Calculated properties

Mg_Zn + Mg_Zn defect pair at the 180° domain wall parallel to (21-30) in hexagonal wurtzite ZnO, stepped IDB* (a kink each 2½ cells), propagating through movement of those kinks, net defect charge 0, defect coordinates (0.333, 0.667, 0) and (-0.667, -0.333, 0) referred to the cell of the nonpolar parent phase, one defect in each 89 Å² of wall / r2SCAN+rVV10 (remark: not checked against measurements) / ΔE_barrier for the DW to pass the defect, overall, easier direction 0.523 eV / maximum cumulative energy rise as the domain wall passes the defect, harder direction 0.523 eV / energy barrier for moving the defect-free domain wall over the same wall area 0.491 eV
La impurity replacing Hf at the 180° DW on (010) in the polar o-phase (Pca2_1) of Hf0.5Zr0.5O2, polar layers in register with the tetragonal pattern kept, cation planes alternating along c, -1% biaxial strain normal to the polar axis, -1 charge state, defect at non-polar parent-cell coordinates (0, 0, 0), one defect per 53 Å² wall area, wall motion without O leaving its cation tetrahedron / r2SCAN on r2SCAN+rVV10 geometries (remark: not checked against measurements; the wall slides freely from some places; uncorrected for its images' field, which can attract the wall) / ΔE_barrier for the DW to pass the defect, overall, easier direction 0.387 eV / maximum cumulative energy rise as the domain wall passes the defect, harder direction 0.591 eV